Calculated properties

hydrogen atom in an interstitial hole at the Σ5 (210)[001] symmetric tilt coincidence-site-lattice boundary in CsCl-structure NiAl (most stable site, one solute atom per 0.73 nm²) was studied in r2SCAN, where its nearest Ni neighbor distance of the H solute equals 1.61 Å, its nearest Al neighbor distance of the H solute equals 2.21 Å, its H solute charge from Bader analysis equals -0.32 e and its V_Vor(H solute) equals 7.5 Å^3. Within r2SCAN, an interstitial H atom at the coincidence interface formed by the NiAl(110) and Ru(0001) surfaces (most stable site, one solute atom per 0.93 nm², matched at 8:15 surface cells, rotated by 30°, Ru strained by -0.2% and -2.2%) (remark: an idealized interface, with no sites tried inside the Ru) is found to have a nearest Ni neighbor distance of the H solute of 1.71 Å, a nearest Ru neighbor distance of the H solute of 1.87 Å, a H solute charge from Bader analysis of -0.25 e and a V_Vor(H solute) of 7.7 Å^3. Within r2SCAN, interstitially dissolved H at the (011) twin boundary in NiSi of MnP type (most stable site, one solute atom per 0.66 nm²) is found to have a nearest Ni neighbor distance of the H solute of 1.67 Å, a nearest Si neighbor distance of the H solute of 1.84 Å, a H solute charge from Bader analysis of -0.31 e and a V_Vor(H solute) of 7.8 Å^3. Within r2SCAN, an H interstitial at the Σ5 (210)/[001] symmetric tilt GB in NiSi2 (fluorite structure) (most stable site, one solute atom per 1.30 nm²) is found to have a nearest Ni neighbor distance of the H solute of 1.61 Å, a nearest Si neighbor distance of the H solute of 1.63 Å, a H solute charge from Bader analysis of -0.55 e and a V_Vor(H solute) of 11.1 Å^3.